First-principles data

Q: What does DFT-PBEsol give for ScHf$_{3}$C$_{4}$ [Pm$\bar{3}$m, no. 221]?
A: The density is 10.69 g/cm³, the decomposition energy (negative if stable) is 48 meV atom⁻¹ and the electronic density of states at the Fermi level N(E$_{F}$) is 0.26 per eV per atom.